DFT results

compound  symmetry  system  functional  remark  result
Sc9Al3O2  P-3m1  Zn substituting for Al (site 1 of 2), 1 in 6  GGA-PBEsol  -  density of states within about 0.4 eV of the Fermi energy 0.824 states/eV per atom
orthorhombic PdAg₅  #65  substitutional Au on the Pd site, 1 in 6  DFT-LDA  doubtful  density of states within about 0.4 eV of the Fermi energy 0.282 states/eV per atom
trigonal In₆N₃PAs₂  #156  substitutional Mg on the In site (site 1 of 6), 1 in 18  HSE  -  density of states within about 0.4 eV of the Fermi energy 0.119 states/eV per atom
monoclinic Sc₄Pb₅Ge₃  #8  -  optPBE-vdW  -  density of states within about 0.4 eV of the Fermi energy 0.580 states/eV per atom; ΔH_mix relative to ScGe₂ (Cmcm) and ScPb₂ (Cmcm) 77.85 meV/atom
cubic ScZrZn₂  #225  neutral Sc vacancy defect, 32-atom cell  r2SCAN+SOC  -  density of states within about 0.4 eV of the Fermi energy 0.779 states/eV per atom
Ca4Cu  Cc  Li substituting for Cu, 1 in 6  r2SCAN+rVV10  -  density of states within about 0.4 eV of the Fermi energy 0.885 states/eV per atom
orthorhombic MnFe₅Co₆  #71  neutral antisite Mn on the Co sublattice (next to 6 Fe and 2 Mn), 24-atom cell  r²SCAN  -  density of states within about 0.4 eV of the Fermi energy 0.340 states/eV per atom; spin polarization near the Fermi level -18.54 %; total magnetic moment per cell 58.09 Bohr magnetons; maximum spin magnetic moment on a single atom 3.412 Bohr magnetons
cubic IrSn₂  #225  substitutional Be on the Sn site, 3.12% Be  DFT-LDA  -  density of states within about 0.4 eV of the Fermi energy 0.487 states/eV per atom